Simulation summary

Formula, Space group, Theory, Result
Bi1 Cu1 Ge2 S6, C2/c, DFT (r2SCAN), number of electrons in occupied 6s states per Bi atom 2.0; Bi 6s-band center vs. VBM (occupied states) -10.64 eV; number of electrons in occupied 6p states per Bi atom 2.1; number of electrons in occupied 3d states per Cu atom 9.7; Cu 3d-band center vs. VBM (occupied states) -1.44 eV; number of electrons in occupied 4s states per Ge atom 1.2
Mn4 P2 Sc1, P42/mnm, DFT (r2SCAN), number of electrons in occupied 3d states per Sc atom 2.0; mean energy of the filled scandium 3d states measured from the Fermi level -2.52 eV; number of electrons in occupied 3d states per Mn atom 5.8; mean energy of the filled manganese 3d states measured from the Fermi level -2.76 eV; number of electrons in occupied 3p states per P atom 4.0; mean energy of the filled phosphorus 3p states measured from the Fermi level -5.01 eV
BaAg7Zn5, Imm2, DFT (r2SCAN), number of electrons in occupied 5p states per Ba atom 6.0; mean energy of the filled barium 5p states measured from the Fermi level -13.49 eV; number of electrons in occupied 4d states per Ag atom 9.9; mean energy of the filled silver 4d states measured from the Fermi level -5.02 eV; number of electrons in occupied 3d states per Zn atom 10; mean energy of the filled zinc 3d states measured from the Fermi level -7.62 eV
Be1 Pd6 Sb2, P-62m, DFT (r2SCAN), number of electrons in occupied 4d states per Pd atom 9.3; mean energy of the filled palladium 4d states measured from the Fermi level -3.09 eV; number of electrons in occupied 5s states per Sb atom 1.6; mean energy of the filled antimony 5s states measured from the Fermi level -10.24 eV; number of electrons in occupied 5p states per Sb atom 3.2; mean energy of the filled antimony 5p states measured from the Fermi level -4.44 eV
ordered Ta0.5Nb0.5C, R3m, DFT (r2SCAN), number of electrons in occupied 5d states per Ta atom 3.6; number of electrons in occupied 4d states per Nb atom 4.0; mean energy of the filled niobium 4d states measured from the Fermi level -3.61 eV; number of electrons in occupied 2p states per C atom 3.3; mean energy of the filled carbon 2p states measured from the Fermi level -4.04 eV
Ce1 Rh1, Cmcm, DFT (r2SCAN), number of electrons in occupied 5d states per Ce atom 2.4; mean energy of the filled cerium 5d states measured from the Fermi level -2.40 eV; number of electrons in occupied 4f states per Ce atom 1.0; mean energy of the filled cerium 4f states measured from the Fermi level -1.11 eV; number of electrons in occupied 4d states per Rh atom 8.2; mean energy of the filled rhodium 4d states measured from the Fermi level -2.84 eV
ordered ScGa2.5Al0.5, Pbam, DFT (r2SCAN), number of electrons in occupied 3p states per Al atom 2.0; mean energy of the filled aluminum 3p states measured from the Fermi level -4.17 eV
Ir1 Rh3 Si4 Y2, P-4m2, DFT (r2SCAN), number of electrons in occupied 4d states per Y atom 2.1; mean energy of the filled yttrium 4d states measured from the Fermi level -2.81 eV; number of electrons in occupied 4d states per Rh atom 8.4; mean energy of the filled rhodium 4d states measured from the Fermi level -3.29 eV; number of electrons in occupied 5d states per Ir atom 8.1; mean energy of the filled iridium 5d states measured from the Fermi level -3.53 eV
Ba3 In2 Mg4, C2/m, DFT (r2SCAN), number of electrons in occupied 5p states per Ba atom 6.0; mean energy of the filled barium 5p states measured from the Fermi level -14.04 eV; number of electrons in occupied 5s states per In atom 1.7; mean energy of the filled indium 5s states measured from the Fermi level -5.11 eV; number of electrons in occupied 5p states per In atom 3.6; mean energy of the filled indium 5p states measured from the Fermi level -1.13 eV
CsNpF4, Pnma, r²SCAN+U, number of electrons in occupied 5p states per Cs atom 5.9; Cs 5p-band center vs. VBM (occupied states) -8.80 eV; number of electrons in occupied 6d states per Np atom 0.9; Np 6d-band center vs. VBM (occupied states) -6.18 eV; number of electrons in occupied 5f states per Np atom 4.1; Np 5f-band center vs. VBM (occupied states) -0.18 eV
Zr4W2Al3C3, C2/c, DFT (r2SCAN), number of electrons in occupied 4d states per Zr atom 3.0; mean energy of the filled zirconium 4d states measured from the Fermi level -2.95 eV; number of electrons in occupied 5d states per W atom 4.8; mean energy of the filled tungsten 5d states measured from the Fermi level -3.30 eV; number of electrons in occupied 3p states per Al atom 2.2; mean energy of the filled aluminum 3p states measured from the Fermi level -2.97 eV
Ga2 Ni3 Y1, P-62m, DFT (r2SCAN), number of electrons in occupied 4p states per Ga atom 2.5; mean energy of the filled gallium 4p states measured from the Fermi level -3.28 eV